- InGa3O6 (space group Cm), neutral O vacancy (site 2 of 6), 30-atom cell, from the pure elements: RPBE (remark: doubtful: it includes the strain energy of another functional's geometry) formation energy 3.34 eV
- monoclinic ordered Ge2.5Si0.5N4 (space group No. 6), neutral nitrogen vacancy defect (site 1 of 8), relative to the pure elements, supercell of 28 atoms: PBE formation energy 2.31 eV
- rhombohedral CdZnSeTe (space group No. 160), neutral tellurium antisite on the selenium site, relative to the pure elements, supercell of 28 atoms: SevenNet-l3i5 (machine-learned potential) formation energy 0.46 eV
- NaLaZr2O6 (space group Imm2), neutral La-on-Na antisite, 40-atom cell, from the pure elements: MACE-MPA-0 (machine-learned potential) formation energy -1.71 eV
- tetragonal Ti3CN2 (space group No. 139), neutral titanium vacancy defect (next to 4 C and 2 N), relative to the pure elements, supercell of 30 atoms: LDA (remark: doubtful: it includes the strain energy of another functional's geometry) formation energy 6.84 eV
- rhombohedral CdPtF6 (space group No. 148), neutral cadmium antisite on the platinum site, relative to the pure elements, supercell of 32 atoms: SevenNet-l3i5 (machine-learned potential) formation energy 0.34 eV
- FePtNi6 (space group P4/mmm), neutral Ni vacancy (next to 8 Ni and 4 Pt), 32-atom cell, from the pure elements: PET-OMat-S (machine-learned potential) formation energy 1.27 eV
- tetragonal ordered Sn0.5Si0.5O2 (space group No. 141), neutral tin vacancy defect, relative to the pure elements, supercell of 36 atoms: MACE-MPA-0 (machine-learned potential) formation energy 10.56 eV